RbAlF<sub>4</sub> (rubidium tetrafluoroaluminate) (P4/mmm, #123) was studied in DFT (r2SCAN), where its density ρ equals 3.73 g cm⁻³, its ΔE vs. competing phases equals -16 meV/atom and its cohesive energy per atom equals 4.96 eV atom⁻¹.
Experiment gives CsCdBr3 (hexagonal, P63/mmc) a density of 4.77 g/cm³. CsCdBr<sub>3</sub> (cesium cadmium tribromide) (I4/mcm, #140) was studied in DFT (r2SCAN), where its density ρ equals 4.73 g cm⁻³, its ΔE vs. competing phases equals 21 meV/atom and its cohesive energy per atom equals 2.63 eV atom⁻¹.
Within r2SCAN+rVV10, CuMnO<sub>3</sub> (P-1, #2) is found to have a density ρ of 5.81 g cm⁻³ and a cohesive energy per atom of 4.79 eV atom⁻¹.
Within DFT (PBE), Li<sub>4</sub>NiMoO<sub>6</sub> (C2, #5) is found to have a density ρ of 4.31 g cm⁻³ and a cohesive energy per atom of 4.87 eV atom⁻¹.
SrBiO2Cl (C2/m) was studied in r2SCAN+rVV10, where its density ρ equals 6.17 g cm⁻³, its ΔE vs. competing phases equals 23 meV/atom and its cohesive energy per atom equals 4.58 eV atom⁻¹.
In experiments on Ag2FeSnS4 (I-42m), the density is 4.77 g/cm³ (hocartite, tetragonal). stannite-type Ag<sub>2</sub>FeSnS<sub>4</sub> was studied in DFT (r2SCAN), where its density ρ equals 4.71 g cm⁻³, its ΔE vs. competing phases equals 24 meV/atom and its cohesive energy per atom equals 3.57 eV atom⁻¹.
Within DFT (PBE), Na2ZrI6 (Fd-3m) is found to have a density ρ of 2.06 g cm⁻³, a ΔE vs. competing phases of 27 meV/atom and a cohesive energy per atom of 2.87 eV atom⁻¹.
KFePdF6 (F-43m) was studied in r2SCAN+U, where its density ρ equals 3.79 g cm⁻³.